Computed values

Crystal & Space group & Theory & Result \\
\hline
C$_{8}$H$_{4}$F$_{4}$N$_{2}$O$_{4}$ & C2/c & r²SCAN+rVV10 & average Bader volume per C atom 8.4 Å3; average Bader volume per H atom 5.4 Å3; average Bader volume per O atom 16.3 Å3; average Bader volume per N atom 6.6 Å3; average Bader volume per F atom 14.4 Å3 \\
Sc6ZnGa5 & Cmmm & r2SCAN meta-GGA & interband contribution to ε$_{2}$ at 3 eV 16; interband contribution to ε$_{2}$ at 5 eV 8.3 \\
CrV(P2O7)2 & P1 & r²SCAN+U & shear modulus 45.5 GPa; E 113 GPa; Poisson's ratio 0.24; density 2.97 g/cm³; bulk modulus −V(∂P/∂V) 61.9 GPa; A$_{U}$ 2.2 \\
Ti$_{6}$NiGa$_{2}$ & P$\bar{6}$2m & r2SCAN meta-GGA & calculated band gap E$_{g}$ 0.0 eV \\
RbTlMnBr$_{6}$ & P$\bar{3}$1c & r²SCAN+U+rVV10 & local magnetic moment on Mn 3.58 Bohr magnetons; local magnetic moment on Br -0.10 Bohr magnetons \\
Sc$_{2}$Cr$_{3}$Si$_{4}$ & P4$_{1}$2$_{1}$2 & r2SCAN meta-GGA & DOS(E$_{F}$) 0.20 per eV per atom \\
BaEuCd$_{4}$ & P6/mmm & r2SCAN meta-GGA & 5d-projected local density of states at the Fermi level per eV per barium atom 0.67; 5d-projected local density of states at the Fermi level per eV per europium atom 1.09; 4f-projected local density of states at the Fermi level per eV per europium atom 0.44; 4d-projected local density of states at the Fermi level per eV per cadmium atom 0.005 \\
CaMgAu$_{2}$ & P4/mmm & r2SCAN meta-GGA & shear modulus 26.2 GPa; E 70.0 GPa; Poisson's ratio 0.33; density 9.27 g/cm³; bulk modulus −V(∂P/∂V) 69.7 GPa; A$_{U}$ 0.64 \\
YMg$_{2}$Ge$_{2}$ & I4/mmm & r2SCAN meta-GGA & shortest Ge–Ge bond length 2.48 Å; shortest Mg–Ge bond length 2.71 Å; shortest Y–Ge bond length 3.23 Å \\
Cs$_{2}$AgI$_{3}$ & Pnma & r²SCAN+rVV10 & ΔE$_{hull}$ 0.0 meV per atom; energy of cohesion 2.81 eV atom⁻¹; density 4.62 g/cm³; formation energy per atom including spin-orbit coupling -1.284 eV atom⁻¹ \\
Ti$_{8}$FeAu$_{3}$ & P4/mmm & r2SCAN meta-GGA & volume-normalized absorption cross section of a small nanosphere in water (400–700 nm) 13 μm²/μm³; volume-normalized absorption cross section of a small nanosphere in water (700–1350 nm) 3.8 μm²/μm³ \\
C$_{23}$H$_{22}$O$_{5}$ & P1 & r²SCAN+rVV10 & shortest H–O bond length 0.98 Å; shortest C–H bond length 1.08 Å; shortest C–O bond length 1.22 Å; shortest C–C bond length 1.34 Å \\